| formula | symmetry | system | theory | remark | result |
|---|---|---|---|---|---|
| Br1 I1 Sr1 | No. 156 | - | rev-vdW-DF2 | - | bulk modulus 13 GPa |
| Ta4N5 | I4/m | +2% biaxial strain in the (110) plane, other dimensions held | SevenNet-l3i5 (machine-learned potential) | - | energy relative to the unstrained cell 19.21 meV/atom; mean in-plane stress, positive in tension 12.83 GPa |
| C7 Si6 Sn1 | No. 160 | (0001) in-plane biaxial strain of +3%, no out-of-plane cell relaxation | DFT-PBEsol | - | mean electron mass 0.39 m_e |
| Cd6 S3 Se1 Te2 | No. 156 | - | Stillinger-Weber (force field) | - | bulk modulus 51 GPa |
| N2 Sc1 Y1 | No. 123 | fixed ScInN2 cell | DFT-PBEsol | - | shear modulus (Hill average) 166.1 GPa; Young's modulus (Hill average) 407.6 GPa; elastic constant C11 474.5 GPa; elastic constant C12 183.4 GPa; elastic constant C13 110.3 GPa; elastic constant C33 486.9 GPa |
| Ca2 O6 Sc1 Ta1 | No. 25 | - | DFT-PBE | - | energy of formation -3.09 eV/atom |
| YBiIn2O6 | P-3m1 | +4.5% biaxial strain in the (0001) plane | SevenNet-l3i5 (machine-learned potential) | - | energy relative to the unstrained cell 32.17 meV/atom; mean in-plane stress, positive in tension 6.914 GPa |
| Nb2S5 | I4/mmm | - | DFT-PBE | - | density 2.376 g/cm³; mean distance to the nearest neighbour 2.334 Å; lattice constant a 6.493 Å; lattice constant c 11.47 Å; mean distance from the S site to its 2 nearest neighbours 2.352 Å |
| ordered SnS0.5Te0.25Se0.25 | No. 6 | (001) biaxial strain, ε = +2.4% | rVV10 | - | longest distance from S to its first shell of neighbours 2.742 Å; strain normal to the (001) plane -1.722 % |
| O10 Ta3 V1 | No. 6 | +2% strain along [100], no Poisson relaxation | DFT-r2SCAN | - | energy relative to the unstrained cell 4.003 meV/atom; uniaxial stress, positive in tension 4.819 GPa |
| ordered InTe0.5Se0.5 | - | ultrathin sheet | PBE+D3(BJ) | doubtful | electron affinity 3.76 eV |
| B1 FeO | - | (001) biaxial strain, ε = -0.5% | PW91 | - | net moment 2.00 μB/atom |
| Mg3HgTe4 | R3m | - | MACE-MPA-0 (machine-learned potential) | - | energy of formation -0.72 eV/atom |
| Cl2 Cs2 F4 Si1 | No. 139 | (110) biaxial strain, ε = -0.5% | vdW-DF-C09 | - | volume 20.2 Å³/atom |
| In2AlGaAs4 | Pm | +1.5% uniaxial strain along [100], other dimensions held | DFT-PBEsol | - | mean distance to the nearest neighbour 2.510 Å; shortest distance from Al to its first shell of neighbours 2.465 Å; longest distance from Al to its first shell of neighbours 2.486 Å |
| S4 Sn1 Ti1 | No. 74 | - | AM05 | - | calculated band gap 0.00 eV |